First-principles data

We ran r2SCAN+rVV10 on Fe3PtN [Pm-3m] and found that its ΔH_f is -0.24 eV atom⁻¹.
We ran DFT-r2SCAN on KBi2FeO6 [P2_1] and found that its ΔH_f is -1.35 eV atom⁻¹.
When cobalt monoxide (CoO) [P6_3/mmc] is calculated with r2SCAN+U+rVV10, the ΔH_f is -1.11 eV atom⁻¹. Experimentally, CoO (cubic, Fm-3m) has a formation enthalpy of -239.3 kJ/mol (298 K).
When RbMnF5 [P4/mmm] is calculated with r2SCAN+U, the ΔH_f is -2.74 eV atom⁻¹.
When Mg4Ni2SiO8 [I4/mmm] is calculated with DFT-HSE06, the ΔH_f is -2.48 eV atom⁻¹.
We ran r2SCAN+U on Na5Mn6Pd12O36 [P2/m] and found that its ΔH_f is -1.14 eV atom⁻¹.
We ran DFT-r2SCAN on Tl2CrTiCl6 [C2/m] and found that its ΔH_f is -1.46 eV atom⁻¹.
When Sr4N2BrF [R-3m] is calculated with DFT-r2SCAN, the ΔH_f is -1.79 eV atom⁻¹.
When Li2SiH4Cl2 [P3] is calculated with r2SCAN+rVV10, the ΔH_f is -0.90 eV atom⁻¹.
When Ti3GaB2 [P2/m] is calculated with DFT-PBE, the ΔH_f is -0.67 eV atom⁻¹.
We ran DFT-r2SCAN on K2MnCrF6 [I4/mmm] and found that its ΔH_f is -2.92 eV atom⁻¹.
We ran DFT-r2SCAN on CuAl2-type Ta2Ni and found that its ΔH_f is -0.25 eV atom⁻¹.